When a MoTiN(110) slab (I41md) (7.4 Å thick film) is calculated with DFT-r2SCAN, the average distance from each atom to its closest neighbor is 1.988 angstrom, the z_max − z_min of the slab's atomic positions is 6.032 angstrom and the minimum atomic pair distance r_min is 1.851 angstrom.